Simulation summary

cyclo[C(O)CCH2CHCHCCHCH]* + O* → cyclo[C(O)CCHCHCHCCHCH]* + OH* on Rh(100) by harmonic transition-state theory on RPBE//rev-vdW-DF2 => log10 of the forward rate constant in s⁻¹ (200 °C, per site at unit coverages) 5.3, log10 of the forward rate constant in s⁻¹ (300 °C, per site at unit coverages) 6.6, log10 of the forward rate constant in s⁻¹ (400 °C, per site at unit coverages) 7.6, log10 of the backward rate constant in s⁻¹ (300 °C, per site at unit coverages) 5.2
reaction chd* → cyclo[CH2CHCHCHCHCH]* + H* on Ru(0001) precovered with 1.3 PhEt per nm², 1.59 nm² cell, PhEt: ethylbenzene, chd: 1,3-cyclohexadiene by harmonic transition-state theory on r2SCAN+rVV10//rev-vdW-DF2 (remark: the same calculation in rev-vdW-DF2 missed its lab check on clean surfaces' barriers; may be too fast, as any rise to the separated fragments isn't counted) => log10 of the forward rate constant in s⁻¹ (200 °C) 13.0, log10 of the forward rate constant in s⁻¹ (300 °C) 13.1, log10 of the forward rate constant in s⁻¹ (400 °C) 13.1
the reaction Ir(CH2CHCH2)(CO)3* → Ir(CH2CHCH)(CO)3* + H* on Ir(111) precovered with 5.6 NH per nm², 1.61 nm² cell by harmonic transition-state theory on RPBE//rev-vdW-DF2 (remark: a bond is so stretched that an adsorbate may be little more than its pieces; a ligand is bound by another atom than usual; the layer rearranges into a higher form than its reference, and a lower one may exist; an adsorbed state may be short-lived; the layer has a lower arrangement that the search missed; the barrier may be far too high, as the path may not begin at the reactant's lowest pose; the search may have missed a lower arrangement of the layer; may be too fast, as any rise to the separated fragments isn't counted) => log10 of the forward rate constant in s⁻¹ (200 °C) 4.3, log10 of the forward rate constant in s⁻¹ (300 °C) 5.9, log10 of the forward rate constant in s⁻¹ (400 °C) 7.0
elementary step Mo(CH2CHCH2)4* → Mo(CH2CHCH2)3* + CH2CHCH2* on Mo(110) at an H precoverage of 11.4 nm⁻², surface cell area 1.75 nm² by harmonic transition-state theory on RPBE//rev-vdW-DF2 (remark: may be too fast, as any rise to the separated fragments isn't counted; the reactant is unbound in this method, so this means little) => log10 of the forward rate constant in s⁻¹ (200 °C) 3.6, log10 of the forward rate constant in s⁻¹ (300 °C) 5.3, log10 of the forward rate constant in s⁻¹ (400 °C) 6.5